First-principles data

| formula | symmetry | system | method | remark | result |
|---|---|---|---|---|---|
| β-Si3N4(0001) functionalized with NH2 at 6.0/nm² and NH at 6.0/nm² | - | band of the Si-N stretch of NH bonded to Hf and Si (mixed with the motion of the slab's own bonds; twist of NH2 bonded to Hf and Si; 2 modes per cell) at the reacting site before the step N-Hf(NH2)(NMe2)2* + NH3 → N-Hf(NH2)2(NMe2)* + HNMe2 (earlier: Hf(NMe2)4 binds at N-H and loses NMe2 as HNMe2, then NH3 replaces the grafted group's NMe2 with NH2, releasing HNMe2), 1.5 nm² surface cell | rev-vdW-DF2 | such values missed their lab check in r2SCAN+rVV10 | harmonic wavenumber (intensity-weighted mean) 865 cm-1 |
| otherwise H-covered Si(110) | - | band of the Si-Cl stretch of Cl bonded to Si (one mode per cell) at the reacting site before the step Cl* + H* → HCl(g) (at two bonded surface atoms (Si-Cl and Ge-H)), 1.3 nm² cell | r2SCAN+rVV10 | - | harmonic wavenumber 509 cm-1; harmonic wavenumber with D in place of H 514 cm-1 |
| α-Al2O3(0001) (hydroxylated, bridging OH: 15.3 nm⁻²) | - | band of the antisymmetric Mo-F stretch of F bonded to Mo (mixed with the Mo-O stretch of OH bonded to Mo; the higher in wavenumber of 2 such; one mode per cell) at the reacting site after the step O-MoF5* + H2O → O-MoF4(OH)* + HF (earlier: MoF6 binds at O-H and loses F as HF), 1.4 nm² surface cell | r2SCAN+rVV10 | such values missed their lab check in r2SCAN+rVV10; the product may have lower forms; less sure, as it couples to atoms that were held | harmonic wavenumber 670 cm-1; harmonic wavenumber with D in place of H 660 cm-1 |
| HfO2 | Pca21 | Ta on Hf's site next to interstitial H, charge -1, C1 symmetry, local vibrational mode: the 2nd highest of 3 | r2SCAN meta-GGA | - | harmonic wavenumber 1470 cm-1; harmonic wavenumber (D in place of the defect's H) 1054 cm-1 |
| SiO2(101) (α-cristobalite) terminated by 2.4 OH and 2.4 trimethylsilyloxy groups per nm² | - | band of the umbrella of CH3 bonded to Si (5 modes per cell) at the reacting site after the step O-H* + SiMe3(NMe2) → O-SiMe3* + HNMe2, 1.6 nm² surface cell | DFT (PBEsol) | such values missed their lab check in r2SCAN+rVV10; one of several forms of this termination; the product may have lower forms | harmonic wavenumber (intensity-weighted mean) 1207 cm-1 |
| GaAs(110) with 1 ML OH atop surface Ga and 1 ML H atop surface As (one per site) | - | band of the bend of OH bonded to Ga (4 modes per cell) at the reacting site before the step O-H* + SiMe3(NMe2) → O-SiMe3* + HNMe2, 1.4 nm² surface cell | DFT (PBEsol) | - | harmonic wavenumber (intensity-weighted mean) 841 cm-1 |
| clean Ge(001)-2×1 | - | band of the symmetric B-H stretch of BH2 bonded to two Ge (one mode per cell) at the reacting site after the step BH3(g) → BH2* + H* (at the two atoms of one dimer (bare Ge and bare Ge)), 2.6 nm² cell | r2SCAN+rVV10 | other bonds also changed, which the equation doesn't show; the product may have lower forms | harmonic wavenumber 2488 cm-1; anharmonic wavenumber (Morse estimate) 2383 cm-1; harmonic wavenumber with D in place of H 1796 cm-1 |
| bare Mo(110) | - | band of the C-H stretch of CH3 bonded to C (the lower in wavenumber of 2 such; 2 modes per cell) at the reacting site after the step SiH3(NiPr2) → SiH3* + NiPr2*, 1.1 nm² cell | rev-vdW-DF2 | such values missed their lab check in r2SCAN+rVV10; the product may have lower forms | harmonic wavenumber (intensity-weighted mean) 2840 cm-1 |